Computed values

formula	space group	system	functional	result
BaRuP2O7	P21/c	-	r2SCAN+rVV10	bulk modulus 83 GPa
Pt2Ir6B8Br3	P-1	-	DFT (r2SCAN)	ρ 8.66 g/cm³; E_hull (compound itself excluded from the hull) 59 meV per atom; E_coh 5.94 eV atom⁻¹; electronic DOS g(E_F) 0.09 per eV per atom
Cu3Pt(111) surface	Pm-3m	-	DFT (r2SCAN)	adsorption energy of the undissociated H2S molecule with the r²SCAN meta-GGA -0.61 eV
Sn2RuSc6	P-62m	interstitial N atom (N_i)	DFT (r2SCAN)	N–host binding energy for a single guest atom 3.23 eV; relaxation volume of one N interstitial -0.7 Å3; N-induced change in net cell magnetic moment (one atom added) 0.25 μ_B
BaLa9Al2N8	P4mm	-	DFT (r2SCAN)	enthalpy of formation -1.27 eV atom⁻¹
CeSc6In9(BO3)16	R-3	-	hybrid DFT (HSE06)	enthalpy of formation -2.59 eV atom⁻¹
Ta3C	P6_3/mmc	-	DFT (r2SCAN)	net magnetic moment μ 0.00 μ_B/atom
Zn3I2O9	R3	-	DFT (r2SCAN)	net magnetic moment μ 0.00 μ_B/atom
Ca6Mg20In3	R-3m	-	DFT (r2SCAN)	computed E_g 0.00 eV
LiCuHgHfO4	P2/m	-	hybrid DFT (HSE06)	mean atomic volume 13.3 Å^3/atom
BiNaSiO5(100) surface	C2/c	-	DFT (r2SCAN)	surface energy σ 0.90 J/m^2
Hf3Se2S4	C2/m	-	DFT (r2SCAN)	net magnetic moment μ 0.00 μ_B/atom
NiAcC2	Amm2	-	DFT (PBEsol)	ρ 8.84 g/cm³; electronic DOS g(E_F) 0.51 per eV per atom
Sc2Ba2O5	P4/mmm	-	DFT (PBEsol)	bulk modulus 117 GPa
Cu12Ti2O(0001) surface	P-3	-	DFT (r2SCAN)	workfunction 4.15 eV
MgCdPtO4	P4122	-	hybrid DFT (HSE06)	computed E_g 3.45 eV